Computed values

At the r²SCAN level, MgZr2O5 in Cmcm shows a static relative permittivity of 13.2.